Ge(100)-2×1 with the dangling bond of every dimer atom saturated by one H, etch step (*Ge)2(*GeH)GeBr + H2O(g) → (*Ge)2GeBr(OH) + *GeH2 (H2O breaking the Ge-Ge dimer bond), 1.28 nm² surface cell by r2SCAN+rVV10 => length of the newly formed Ge–O bond in the product 1.80 Å, length of the newly formed Ge–H bond in the product 1.53 Å